DFT results

compound  functional  remark  activation energy including any defect formation [eV]
bulk diffusion of Zn in Rh  RPBE  the same calculation in r2SCAN missed its lab check  3.24